We ran r2SCAN+rVV10 on InRh4Te8 (space group No. 216) and found that its absorption of a small sphere in water (400 to 700 nm) is 15 μm²/μm³ and its absorption of a small sphere in water (700 to 1350 nm) is 5.3 μm²/μm³.

We ran r2SCAN on Sr5Zn4Al (space group P4/mmm) and found that its theoretical band gap is 0.0 eV.

We ran HSE06 on Ba2Co2AlF11 (space group P32) and found that its sizes of the largest moments within atomic spheres (Co) is 2.61 μB.

We ran r2SCAN on Ti5TaOs4 (space group No. 123) and found that its interband ε2 (3 eV) is 32 and its interband ε2 (5 eV) is 15.

We ran r2SCAN+rVV10 on C20H20N4O6S2 (space group No. 2) and found that its mean Bader charge (C) is 0.13 e, its mean Bader charge (H) is 0.22 e, its mean Bader charge (O) is -1.41 e, its mean Bader charge (N) is -1.35 e and its mean Bader charge (S) is 3.39 e.

We ran r2SCAN on La2IrSn2 (space group C2/m) and found that its theoretical band gap with spin-orbit coupling is 0.00 eV.

We ran r2SCAN+U on RbBaMoF6 (space group P-31c) and found that its nearest neighbours (Mo–F) is 2.07 Å, its nearest neighbours (Ba–F) is 2.63 Å and its nearest neighbours (Rb–F) is 2.75 Å.

We ran r2SCAN on hexagonal praseodymium sesquioxide and found that its bulk modulus is 130 GPa.

We ran r2SCAN on CaScAs (space group No. 139) and found that its shear modulus is 40.9 GPa, its Young's modulus is 100 GPa, its Poisson ratio is 0.22, its density is 3.72 g/cm³, its hydrostatic bulk modulus is 59.8 GPa and its universal anisotropy index is 0.09.

When Y3Pd2Al4 (space group No. 12) is calculated with r2SCAN, the mean Bader charge (Y) is 1.63 e, the mean Bader charge (Pd) is -2.24 e and the mean Bader charge (Al) is -0.10 e.

When La2Au2SnSi (space group No. 156) is calculated with r2SCAN, the resistivity times mean free path along worst axis is 143 ×10⁻¹⁶ Ω m².

We ran r2SCAN+rVV10 on C2H4CdCl2N4 (space group P21/c) and found that its electron mass (at 5° from c) is 1.3 m_e, its electron mass (at 5° from the normal to the bc plane) is 5.1 m_e and its electron mass (along b) is 6.1 m_e.

When CaRuF5 (space group No. 14) is calculated with r2SCAN, the field gradient Vzz (Ca) is -1.96 ×10²¹ V/m², the field gradient's asymmetry (Ca) is 0.38, the quadrupole coupling size (Ca) is 1.93 MHz, the highest NQR line (Ca) is 0.408 MHz, the field gradient Vzz (Ru) is -18.7 ×10²¹ V/m² and the field gradient's asymmetry (Ru) is 0.11.

We ran r2SCAN on Pd5Au (space group No. 12) and found that its energy of formation is 0.0 eV/atom.

We ran r2SCAN on Sc3ZrSn2 (space group No. 65) and found that its states at Fermi level with spin-orbit coupling is 0.57 per eV per atom.

We ran r2SCAN+SOC on Na2SnSiS4 (space group No. 31) and found that its valence spin splitting is 0.00 meV and its conduction spin splitting is 0.00 meV.